Q: What does DFT (PBEsol) give for LaK2RbBr6 (R3, no. 146)?
A: The isotropic shear modulus μ (Hill approximation) is 3.65 GPa, the E_Hill is 9.96 GPa, the c11 is 19.27 GPa, the c12 is 12.90 GPa and the c13 is 9.42 GPa.